Computed values

[r²SCAN+rVV10] rock-salt magnesium selenide: largest eigenvalue of κ_lat (r2SCAN, phonon BTE, T = 300 K) = 12.15 W m⁻¹ K⁻¹
[DFT (r2SCAN)] YSi3O (space group P-3m1, trigonal), temperature: 300: largest eigenvalue of κ_lat (r2SCAN, phonon BTE, T = 300 K) = 27.42 W m⁻¹ K⁻¹, isotopically pure average lattice thermal conductivity at 300 K (r2SCAN, BTE) = 22.23 W m⁻¹ K⁻¹, four-phonon contribution to the total scattering rate of heat-carrying phonons at 300 K (BTE, r2SCAN) = 3.9 %, mean free path above which phonons carry half of the heat at 300 K (Boltzmann transport, r²SCAN) = 46.8 nm, κL along a at 300 K (BTE, r2SCAN) = 27.42 W m⁻¹ K⁻¹, lattice thermal conductivity along the b axis at 300 K (BTE, r2SCAN) = 27.42 W m⁻¹ K⁻¹
[r²SCAN+rVV10] BaPdS2 (space group Cmcm): largest eigenvalue of κ_lat (r2SCAN, phonon BTE, T = 300 K) = 2.91 W m⁻¹ K⁻¹
[DFT (r2SCAN)] PtZrGe (space group P6_3mc, hexagonal), temperature: 300: largest eigenvalue of κ_lat (r2SCAN, phonon BTE, T = 300 K) = 7.76 W m⁻¹ K⁻¹, isotopically pure average lattice thermal conductivity at 300 K (r2SCAN, BTE) = 6.94 W m⁻¹ K⁻¹, four-phonon contribution to the total scattering rate of heat-carrying phonons at 300 K (BTE, r2SCAN) = 4.0 %, mean free path above which phonons carry half of the heat at 300 K (Boltzmann transport, r²SCAN) = 53.3 nm, κL along a at 300 K (BTE, r2SCAN) = 7.76 W m⁻¹ K⁻¹, lattice thermal conductivity along the b axis at 300 K (BTE, r2SCAN) = 7.76 W m⁻¹ K⁻¹